We ran hybrid DFT (HSE06) on a single Cl-for-O substitution in an amorphous InGaZnO<sub>4</sub> model obtained by cooling at 270 K ps⁻¹ (O site originally coordinated by two Zn at 1.87 and 1.98 Å and two In at 2.08 and 2.22 Å) (remark: a learned potential made the glass; not checked against measurements; one site in one model; includes a lasting rearrangement of the glass) and found that its O-vacancy filling reaction energy vs. ½Cl<sub>2</sub> (q<sub>empty</sub> = 0, q<sub>filled</sub> = +1, E<sub>F</sub> at CBM, favorable below zero) is -2.03 eV and its O-vacancy filling reaction energy vs. ½Cl<sub>2</sub> (q<sub>empty</sub> = +2, q<sub>filled</sub> = +1, E<sub>F</sub> at CBM, favorable below zero) is -2.74 eV.